First-principles data

Compound; Space group; System; Method; Result
niobium oxydiiodide; C2, No. 5; (401) face, I-terminated, with I, NbO, I and NbO beneath; r2SCAN+rVV10; γ_surf 0.3 J/m2
Ba₂Sn₃O₈; C2/m, No. 12; substitutional Al impurity at the Sn site, site 2a at 0 0 0; r2SCAN with HSE06 band edges; emission linewidth at 300 K for electron capture by the 0 charge state 0.71 eV
Sr₂O(CN₂); R3̄m, No. 166; O antisite on the N site; DD-RSH-CAM; "transition level (1+/1-) above E_v 4.15 eV; transition level (1+/1-) below E_c 2.24 eV; double acceptor level (1-/2-) above E_v 6.09 eV; double acceptor level (1-/2-) below E_c 0.30 eV"
Ti₉O₂N₄; P3̄c1, No. 165; (112̄3) face, terminated by half a layer of O₂N₄, with 9 Ti beneath; DFT (r2SCAN); γ_surf 2.1 J/m2